Simulation summary

Cd2SeTe (R-3m) by DFT-PBEsol → mean density of states in a window of roughly ±0.2 eV centred on E_F 0.318 states/eV per atom, ⟨v_F⟩ 4.765 10⁵ m/s
ordered HgS0.5Se0.5 (P-4m2, no. 115), on the lattice of Cd2SSe by DFT-PBE → bulk elastic modulus 55 GPa